Simulation summary

- ThCr2Si2-type BaRu2As2 (space group I4/mmm): PET-OMAD-S (machine-learned potential) average volume per atom 21 Å3/atom
- orthorhombic GeIr₆Zn₅ (space group Cmmm), (010) surface plane, 19.1 Å film: HSEsol computed energy gap 0.0 eV
- triclinic AgCu₃In (space group P-1), (001) surface plane, 6.1 Å film: r2SCAN (remark: doubtful: it includes the strain energy of another functional's geometry) E_surf 1.0 J/m²
- monoclinic ordered Hg₀.₈Mg₀.₁Cd₀.₁Se₀.₈Te₀.₂ (space group C2): PET-MAD-S 1.6+D3(BJ) (machine-learned potential) arithmetic mean of the Voigt and Reuss shear moduli 12.28 GPa, Hill-averaged Young's modulus 33.88 GPa, highest zone-center phonon frequency of the computed cell 280.2 cm^-1, alloy formation enthalpy from the Imm2 parent compounds Hg₄CdSe₄Te and Hg₄MgSe₄Te 0.264 meV atom⁻¹, νH 0.379, polycrystalline longitudinal sound velocity 2.947 km s⁻¹
- monoclinic Ni₂Si₂TiW (space group P2₁/m), (010) surface plane, 5.4 Å film: PBEsol E_surf 2.9 J/m²
- tetragonal CaLa₂Zn (space group P4mm): PET-MAD-S 1.6 (machine-learned potential) enthalpy of formation -0.1 eV atom⁻¹
- Co₂NiSi₃, (11-20)-oriented film, about 8 Å thick ({110} on the underlying cubic axes), with Mn for the outermost Co: r2SCAN near-Fermi-level density of states (DOS, window half-width ≈ 0.2 eV) 0.606 states/eV per atom
- trigonal Fe₂HfO₉Sr₃ (space group P-3m1), neutral strontium-site vacancy (site 2 of 2), 45-atom cell: r2SCAN+rVV10 total spin magnetic moment of the cell 22 μ_B, maximum site-projected spin moment 3.638 μ_B
- monoclinic ordered GaP₀.₈Sb₀.₂ (space group Cm), tin replacing gallium (site 3 of 5), 1 in 15: r2SCAN+rVV10 substitution energy E_sub 1.9 eV
- rhombohedral Co₃FeN (space group R-3m): HSE06 total magnetic moment per atom 1.6 μB/atom
- triclinic CGe₆Si₅Sn₂ (space group P1): mBJ computed largest energy gap near the Fermi level 0.979 eV, computed energy gap between occupied and unoccupied states 0.979 eV
- HfTaVC2 (space group R3m), (11-20) surface, 7.8 Å film: r2SCAN electron work function 3.3 eV
- trigonal ordered Sn₀.₆Ge₀.₄Se₂ (space group P-3m1), neutral selenium-site vacancy (site 1 of 5), 45-atom cell: rVV10 near-Fermi-level density of states (DOS, window half-width ≈ 0.4 eV) 0.414 states/eV per atom
- cubic AgLaZn₂ (space group Fm-3m), (110) surface plane, 7.2 Å film: r2SCAN E_surf 0.9 J/m²
- Cs2H4AsPO8 (space group C2): r2SCAN alloy formation enthalpy from the Fdd2 parent compounds CsH₂PO₄ and CsH₂AsO₄ 0.854 meV atom⁻¹
- monoclinic BiI₃Zn₃ (space group Pm): r2SCAN hole effective mass mh* harmonically averaged over directions 0.152 m_e
- D019 Ir₃W, platinum replacing iridium, 1 in 18: HSE06 substitution energy E_sub 0.5 eV
- orthorhombic Mo₂NbPt₈V (space group Fmmm): PBEsol average volume per atom 15 Å3/atom
- TiTa (space group P4/mmm), neutral Ta vacancy (14-fold site), 32-atom cell, Ti-rich: r2SCAN+SOC E_f 2.2 eV
- monoclinic La₂LiO₆Sb (space group P2₁/c), (010) surface plane, 5.7 Å film: optPBE-vdW CBM depth below vacuum 3.2 eV
- orthorhombic perovskite CoF₃Na, (100) surface plane, 5.6 Å film: HSE06 (remark: not the ground state) mean nearest-neighbour (NN) spacing 2.018 Å, film thickness measured between the outermost atomic centers 4.693 Å, minimum atomic pair distance r_min 1.906 Å
- trigonal GeNi₃PdSi (space group P3m1), zinc replacing palladium, 1 in 6: r2SCAN+rVV10 near-Fermi-level density of states (DOS, window half-width ≈ 0.4 eV) 0.459 states/eV per atom
- tetragonal As₂GaIn₅P₄ (space group P-4m2), germanium replacing indium (next to 2 As and 2 P), 1 in 10: r2SCAN substitution energy E_sub 1.5 eV
- CsC2N5 (space group C2/c), Al substituting for C (2-fold site), 1 in 8: r2SCAN substitution energy E_sub 2.3 eV
- tetragonal In₃Sn (space group P4/mmm), neutral indium-site vacancy (site 1 of 2), 32-atom cell: HSE06 (remark: doubtful) near-Fermi-level density of states (DOS, window half-width ≈ 0.4 eV) 0.440 states/eV per atom
- trigonal ordered Ga₀.₂₅Al₀.₇₅As₀.₇₅Sb₀.₂₅ (space group P3m1), (11-20) surface plane, 10.2 Å film: r2SCAN CBM depth below vacuum 3.9 eV
- SrCa2Zn2Si2 (space group R-3m), neutral Ca interstitial, 28-atom cell: PBEsol near-Fermi-level density of states (DOS, window half-width ≈ 0.4 eV) 0.478 states/eV per atom
- MnFe3PtNi3 (space group Imm2): HSE06 total magnetic moment per atom 2.0 μB/atom
- FeInZr₂, (110)-oriented film, about 9 Å thick (on the ordered crystal's own axes), with Ga for the outermost In: BEEF-vdW near-Fermi-level density of states (DOS, window half-width ≈ 0.2 eV) 0.747 states/eV per atom
- monoclinic Br₆CuRu (space group C2/m): mBEEF total magnetic moment per atom 0.2 μB/atom
- AlGa2B3N6 (space group P31m): LAK (remark: doubtful) effective mass of electrons 0.57 m_e
- tetragonal TiZn₃Zr₂ (space group P4/mmm), (101) surface plane, 12.2 Å film: vdW-DF3-opt1 (remark: doubtful: it includes the strain energy of another functional's geometry) E_surf 2.1 J/m²